Simulation summary

Crystal	System	Functional	Remark	Adsorption-induced change in the spin magnetic moment of the ferromagnetic slab [μB per molecule]
bare (0001)-oriented cobalt surface	ordered monolayer of the sulfonic acid C10H5F17O3S (R-SO3H → RSO3* + ½ H2, R = 1H,1H,2H,2H-perfluorodecyl), 3.81 molecules per nm², 2 per cell	optB88-vdW on rev-vdW-DF2 geometries	not checked against measurements; uncertain by about 0.2 μB	-0.1